## monoclinic HfO2 (P21/c), Lu on Hf's site next to Zr on Hf's site, charge +1, spin 1, about C1 symmetry, nucleus: O with 2 Hf at 2.12 to 2.13 Å, 1 Zr at 2.17 Å and 1 O at 2.34 Å, 5.04 Å from the atom with the most spin
r²SCAN on HSE06 geometries results
remark: in a test radical the isotropic part was over 25% off the all-electron value
isotropic hyperfine parameter a for ¹⁷O: -34.8 MHz
electron–nuclear dipolar coupling constant T for ¹⁷O (A∥ = A_iso + 2T): -32.8 MHz

## α-Al₂O₃, Y–Ge complex (Y_Al–Ge_Al), charge 0, spin 1/2, about C3 symmetry, nucleus: O with 3 Al at 1.84 to 1.96 Å and 1 Ge at 1.98 Å, 1.98 Å from the atom with the most spin, mean of 3 alike
DD-PBE0 on HSE06 geometries results
remark: this charge is never the stable one
isotropic hyperfine parameter a for ¹⁷O: -132 MHz
electron–nuclear dipolar coupling constant T for ¹⁷O (A∥ = A_iso + 2T): -19.1 MHz
C_Q(¹⁷O): 2.58 MHz
spin-up minus spin-down electron count in the atom's Voronoi cell: 0.114 electrons

## cubic Y2O3 (Ia-3), Si on Y's site next to a vacancy of O, charge 0, spin 1/2, on the Y site with 6 O at a mean 2.28 Å, about C1 symmetry, nucleus: O with 1 Si at 1.68 Å and 3 Y at 2.41 to 2.48 Å, 1.68 Å from the atom with the most spin
PBEsol on HSE06 geometries results
remark: this charge is never the stable one
isotropic hyperfine parameter a for ¹⁷O: -2.71 MHz
electron–nuclear dipolar coupling constant T for ¹⁷O (A∥ = A_iso + 2T): -6.49 MHz
C_Q(¹⁷O): -2.19 MHz
spin-up minus spin-down electron count in the atom's Voronoi cell: 0.043 electrons

## monoclinic ZrO₂ (P2₁/c), Ba-on-Zr substitution, charge -1, spin 1/2, about C1 symmetry, nucleus: O with 1 O at 2.05 Å and 4 Zr at 2.14 to 2.74 Å, with the most spin
DFT-HSE06 results
remark: this charge is never the stable one
isotropic hyperfine parameter a for ¹⁷O: -84.9 MHz
electron–nuclear dipolar coupling constant T for ¹⁷O (A∥ = A_iso + 2T): -84.5 MHz
C_Q(¹⁷O): -7.52 MHz
η: 0.09
spin-up minus spin-down electron count in the atom's Voronoi cell: 0.518 electrons
net s-electron spin within the atom's projector augmented-wave sphere: 0.014 electrons

## HfZrO4 (Pc), Cr on Hf's site, polar orthorhombic phase, Hf and Zr in alternate (001) planes, charge -1, spin 3/2, about C1 symmetry, nucleus: O with 2 Zr at 2.08 to 2.21 Å, 1 Cr at 2.21 Å and 1 Hf at 2.24 Å, 2.21 Å from the atom with the most spin
DD-PBE0 on HSE06 geometries results
isotropic hyperfine parameter a for ¹⁷O: -2.81 MHz
electron–nuclear dipolar coupling constant T for ¹⁷O (A∥ = A_iso + 2T): -0.79 MHz
C_Q(¹⁷O): -1.77 MHz
spin-up minus spin-down electron count in the atom's Voronoi cell: 0.015 electrons

## α-quartz SiO₂ (P3₂21), Hf–Hf complex (Hf_Si–Hf_Si), charge +1, spin 1/2, about C1 symmetry, nucleus: O with 2 Hf at 2.08 to 2.14 Å, with the most spin
PBEsol on HSE06 geometries results
isotropic hyperfine parameter a for ¹⁷O: -22.0 MHz
electron–nuclear dipolar coupling constant T for ¹⁷O (A∥ = A_iso + 2T): -101 MHz
C_Q(¹⁷O): -11.3 MHz
spin-up minus spin-down electron count in the atom's Voronoi cell: 0.699 electrons

## B4 ZnO, vacancy–Ag complex (v_Zn–Ag_Zn), charge 0, spin 1/2, about Cs symmetry, nucleus: O with 4 Zn at 1.97 to 1.98 Å, 2.98 Å from the atom with the most spin, mean of 2 alike
r²SCAN on HSE06 geometries results
remark: in a test radical the isotropic part was over 25% off the all-electron value
isotropic hyperfine parameter a for ¹⁷O: -4.06 MHz
electron–nuclear dipolar coupling constant T for ¹⁷O (A∥ = A_iso + 2T): -6.76 MHz

## rock-salt MgO, Mn-on-Mg substitution, charge +1, spin 2, about D4h symmetry, nucleus: O with 1 Mn at 1.98 Å and 5 Mg at 2.12 to 2.26 Å, 1.98 Å from the atom with the most spin, mean of 4 alike
PBEsol on HSE06 geometries results
isotropic hyperfine parameter a for ¹⁷O: -1.93 MHz
electron–nuclear dipolar coupling constant T for ¹⁷O (A∥ = A_iso + 2T): 1.40 MHz
C_Q(¹⁷O): -2.87 MHz
spin-up minus spin-down electron count in the atom's Voronoi cell: 0.037 electrons

## zircon-type HfSiO₄, N–F complex (N_O–F_O), charge -1, spin 1/2, about Cs symmetry, nucleus: O with 1 Si at 1.66 Å and 2 Hf at 2.14 Å, 2.7 Å from the atom with the most spin
PBEsol on HSE06 geometries results
remark: this charge is never the stable one
isotropic hyperfine parameter a for ¹⁷O: -78.7 MHz
electron–nuclear dipolar coupling constant T for ¹⁷O (A∥ = A_iso + 2T): -10.4 MHz
C_Q(¹⁷O): -2.36 MHz
spin-up minus spin-down electron count in the atom's Voronoi cell: 0.084 electrons

## rutile SnO₂ (P4₂/mnm), Ag-on-Sn substitution, charge 0, spin 1/2, about C2h symmetry, nucleus: O with 1 Ag at 2.02 Å and 2 Sn at 2.08 Å, 2.02 Å from the atom with the most spin, mean of 2 alike
r²SCAN on HSE06 geometries results
remark: in a test radical the isotropic part was over 25% off the all-electron value
isotropic hyperfine parameter a for ¹⁷O: -21.5 MHz
electron–nuclear dipolar coupling constant T for ¹⁷O (A∥ = A_iso + 2T): -5.55 MHz

## monoclinic Ga₂O₃, Li–Ca complex (Li_Ga–Ca_Ga), charge -2, spin 1/2, on the Ga site with 4 O at a mean 1.84 Å and the Ga site with 6 O at a mean 2.00 Å, about C1 symmetry, nucleus: O with 3 Ga at 1.84 to 1.96 Å, 2.76 Å from the atom with the most spin
PBEsol on HSE06 geometries results
isotropic hyperfine parameter a for ¹⁷O: 0.06 MHz
electron–nuclear dipolar coupling constant T for ¹⁷O (A∥ = A_iso + 2T): -3.06 MHz
C_Q(¹⁷O): 6.91 MHz
spin-up minus spin-down electron count in the atom's Voronoi cell: 0.016 electrons

## argutite (GeO₂), Co-on-Ge substitution, charge 0, spin 1/2, about D2h symmetry, nucleus: O with 3 Ge at 1.88 to 1.91 Å, 3.92 Å from the atom with the most spin, mean of 8 alike
PBEsol on HSE06 geometries results
isotropic hyperfine parameter a for ¹⁷O: -0.16 MHz
electron–nuclear dipolar coupling constant T for ¹⁷O (A∥ = A_iso + 2T): -0.65 MHz
C_Q(¹⁷O): 7.79 MHz
spin-up minus spin-down electron count in the atom's Voronoi cell: 0.003 electrons